Calculated properties

- non-crystalline Si3N4 with 4.3 surface NH2 and 4.3 surface NH per square nanometer, reaction N-H* + MoOF4 → N-MoOF3* + HF, cell footprint 1.16 nm², gas pressure set to 10 Pa: transition-state theory on HSE06-D3(BJ)//r2SCAN+rVV10 (remark: r2SCAN+rVV10 missed its lab check on sticking probabilities; an electron probably moves on adsorption; its edge-sharing tetrahedra may be unusually reactive; one patch of a glass that a learned potential made; the slab has a lower form; with estimated vibrations) Ea(from adsorbed state, 250 °C) in the Arrhenius rate law 0.71 eV, decadic logarithm of the rate coefficient in s⁻¹ for reaction out of the adsorbed state at 250 °C 7.3
- amorphous SiO2 surface bearing 4.1 OH groups per nm², reaction O-H* + HfCp(OMe)3 → O-Hf(C5H5)(OMe)2* + MeOH (HfCp(OMe)3 = (cyclopentadienyl)trimethoxohafnium) at a full inhibitor layer of (dimethylamino)trimethylsilane (bound by SiMe3(NMe2) + H* → SiC3H9* + C2H7N; 2.8 per nm²), less one molecule per cell,, cell footprint 1.45 nm², gas pressure set to 10 Pa: transition-state theory on HSE06-D3(BJ)//r2SCAN+rVV10 (remark: not checked against measurements; one patch of a glass that a learned potential made; the slab has a lower form; with estimated vibrations) Ea(from adsorbed state, 250 °C) in the Arrhenius rate law 0.10 eV, decadic logarithm of the rate coefficient in s⁻¹ for reaction out of the adsorbed state at 250 °C 8.3, log10(k_−1/s⁻¹) for the reverse step at 250 °C 7.7, Arrhenius activation energy for desorption of the gaseous product at 250 °C 0.44 eV, 250 °C desorption rate constant of the gaseous product, as log10(k/s⁻¹) 12.6, log10 of the reaction probability at 250 °C -3.8
- Ru(0001) (clean surface), reaction RuO4 → RuO3* + O* at a full inhibitor layer of thiophene (bound by thiophene → C4H4S*; 2.5 per nm²), cell footprint 1.57 nm², gas pressure set to 10 Pa: transition-state theory on rev-vdW-DF2//r2SCAN+rVV10 (remark: not checked against measurements; an unconfirmed saddle; with estimated vibrations) Ea(from adsorbed state, 250 °C) in the Arrhenius rate law 0.52 eV, decadic logarithm of the rate coefficient in s⁻¹ for reaction out of the adsorbed state at 250 °C 8.2, log10 of the reaction probability at 250 °C 0.0
- Cu(111) (clean surface), reaction MeSH → SMe* + H* (by S-H scission; MeSH = methanethiol), cell footprint 0.88 nm², gas pressure set to 10 Pa: transition-state theory on r2SCAN+rVV10 (remark: this method missed its lab check on sticking probabilities) Ea(from adsorbed state, 250 °C) in the Arrhenius rate law 0.29 eV, log10(A / s⁻¹) for the reaction from the adsorbed state at 250 °C 13.0, decadic logarithm of the rate coefficient in s⁻¹ for reaction out of the adsorbed state at 250 °C 10.3, log10(k_−1/s⁻¹) for the reverse step at 250 °C 2.9, log10 of the reaction probability at 250 °C 0.0
- hydroxylated m-ZrO2(-111) surface (4.5 bridging OH/nm²), reaction [C4H10O3P]H* + MoCl5 → [C4H10O3P]MoCl4* + HCl at a full inhibitor layer of butylphosphonic acid (bound by BuPO3H2 + OH* → PC4H10O3* + H2O; 4.5 per nm²), less one molecule per cell,, cell footprint 1.33 nm², gas pressure set to 10 Pa: transition-state theory on HSE06-D3(BJ)//r2SCAN+rVV10 (remark: not checked against measurements; an unconfirmed saddle; the reference layer relaxed to a lower form; with estimated vibrations) Ea(from adsorbed state, 400 °C) in the Arrhenius rate law 0.90 eV, decadic logarithm of the rate coefficient in s⁻¹ for reaction out of the adsorbed state at 400 °C 5.3, log10 of the reaction probability at 400 °C -6.1
- amorphous TiO2 surface bearing 4.1 OH groups per nm², reaction C5H13O3Si* + H2O → C5H14O3Si + OH* at a full inhibitor layer of trimethoxy(propyl)silane (bound by Si(nPr)(OMe)3 + H* → SiC5H13O2* + CH4O; 2.0 per nm²), cell footprint 1.46 nm², gas pressure set to 10 Pa: transition-state theory on optB88-vdW//r2SCAN+rVV10 (remark: r2SCAN+rVV10 missed its lab check on layers' densities and losses; one patch of a glass that a learned potential made; the reference surface relaxed to a lower form; with estimated vibrations) Ea(from adsorbed state, 250 °C) in the Arrhenius rate law 1.17 eV, decadic logarithm of the rate coefficient in s⁻¹ for reaction out of the adsorbed state at 250 °C 1.4, log10(k_−1/s⁻¹) for the reverse step at 250 °C 10.7, Arrhenius activation energy for desorption of the gaseous product at 250 °C 1.29 eV, 250 °C desorption rate constant of the gaseous product, as log10(k/s⁻¹) 7.1, log10 of the reaction probability at 250 °C -11.4
- Cu2O(100) model of the Cu native oxide, with 5.6 bridging OH sites per nm², reaction O-H* + MoOF4 → O-MoOF3* + HF, cell footprint 1.43 nm², gas pressure set to 10 Pa: transition-state theory on r2SCAN+rVV10 (remark: this method missed its lab check on sticking probabilities; a lower path may exist; an electron probably moves on adsorption) Ea(from adsorbed state, 250 °C) in the Arrhenius rate law 0.60 eV, log10(A / s⁻¹) for the reaction from the adsorbed state at 250 °C 13.0, decadic logarithm of the rate coefficient in s⁻¹ for reaction out of the adsorbed state at 250 °C 7.2
- bare W(110), reaction [O]* + MoCl5 → Cl* + [O]MoCl4 at a full inhibitor layer of butanoic acid (bound by nPrCOOH → C4H7O* + O* + ½ H2; 4.0 per nm²), 1.48 nm² cell, gas at 10 Pa: transition-state theory on optB88-vdW//r2SCAN+rVV10 (remark: not checked against measurements; an unconfirmed saddle; with estimated vibrations) Ea(from adsorbed state, 400 °C) in the Arrhenius rate law 0.14 eV, decadic logarithm of the rate coefficient in s⁻¹ for reaction out of the adsorbed state at 400 °C 12.1, log10 of the reaction probability at 400 °C -5.4
- TiN (100), bare, reaction [C2F3O2]* + Ru(EtCp)2 → EtCp* + [C2F3O2]Ru(EtCp)* (Ru(EtCp)2 = bis(ethylcyclopentadienyl)ruthenium) at a full inhibitor layer of CF3COOH (bound by CF3COOH → C2O2F3* + ½ H2; 5.6 per nm²), less one molecule per cell,, cell footprint 1.78 nm², gas pressure set to 10 Pa: transition-state theory on optB88-vdW//r2SCAN+rVV10 (remark: not checked against measurements; a lower path may exist; from a constrained structure, not a true saddle; with estimated vibrations) Ea(from adsorbed state, 250 °C) in the Arrhenius rate law 5.10 eV, decadic logarithm of the rate coefficient in s⁻¹ for reaction out of the adsorbed state at 250 °C -35.6, log10 of the reaction probability at 250 °C -46.3
- amorphous Al2O3 surface bearing 7.2 OH groups per nm², reaction O-H* + Hf(MeCp)2Me2 → O-Hf(MeCp)2Me* + CH4 (Hf(MeCp)2Me2 = dimethylbis(methylcyclopentadienyl)hafnium), cell footprint 2.22 nm², gas pressure set to 10 Pa: transition-state theory on HSE06-D3(BJ)//r2SCAN+rVV10 (remark: r2SCAN+rVV10 missed its lab check on sticking probabilities; includes a surface proton's move; one patch of a glass that a learned potential made; the slab has a lower form) Ea(from adsorbed state, 250 °C) in the Arrhenius rate law 0.31 eV, decadic logarithm of the rate coefficient in s⁻¹ for reaction out of the adsorbed state at 250 °C 8.0
- Mo(110) (clean surface), reaction SiMe2(nBu)(NMe2) → C8H20NSi* + H* (by C-H scission; SiMe2(nBu)(NMe2) = butyl(dimethylamino)dimethylsilane), cell footprint 1.12 nm², gas pressure set to 10 Pa: transition-state theory on optB88-vdW//r2SCAN+rVV10 (remark: r2SCAN+rVV10 missed its lab check on sticking probabilities; crowded by its periodic images) Ea(from adsorbed state, 250 °C) in the Arrhenius rate law 0.38 eV, decadic logarithm of the rate coefficient in s⁻¹ for reaction out of the adsorbed state at 250 °C 8.9, log10(k_−1/s⁻¹) for the reverse step at 250 °C 1.0, log10 of the reaction probability at 250 °C 0.0
- amorphous HfO2 surface bearing 6.7 OH groups per nm², reaction [CHO2]* + HfCp(NMe2)3 → NMe2* + [CHO2]Hf(C5H5)(NMe2)2* (HfCp(NMe2)3 = (cyclopentadienyl)tris(dimethylamido)hafnium) at a full inhibitor layer of HCOOH (bound by HCOOH + OH* → CHO2* + H2O; 6.7 per nm²), less one molecule per cell,, cell footprint 1.19 nm², gas pressure set to 10 Pa: transition-state theory on optB88-vdW//r2SCAN+rVV10 (remark: not checked against measurements; from a constrained structure, not a true saddle; one patch of a glass that a learned potential made; the top may be a constrained point on the way into the layer; with estimated vibrations) Ea(from adsorbed state, 250 °C) in the Arrhenius rate law 0.59 eV, decadic logarithm of the rate coefficient in s⁻¹ for reaction out of the adsorbed state at 250 °C 2.4, log10(k_−1/s⁻¹) for the reverse step at 250 °C 4.8, log10 of the site-normalised forward rate (s⁻¹) at 250 °C, reverse step neglected -1.7